a 3-layer stack of WS2 in AbA BcB CaC stacking (sites lettered from the bottom, anions in capitals, doped by two symmetric gates, carriers at 300 K, atoms held fixed) was studied in rev-vdW-DF2 (remark: not checked against measurements; rough if the carriers fill a light pocket), where its E_F − E_V at p = 3×10¹³ cm⁻² equals -91 meV, its E_F − E_V at p = 1×10¹³ cm⁻² equals -20 meV, its E_F − E_V at p = 0.3×10¹³ cm⁻² equals 23 meV, its Fermi level (CBM set to zero) when doped with 0.3×10¹³ electrons per square centimetre equals -79 meV, its Fermi level (CBM set to zero) when doped with 1×10¹³ electrons per square centimetre equals -46 meV and its Fermi level (CBM set to zero) when doped with 3×10¹³ electrons per square centimetre equals -12 meV.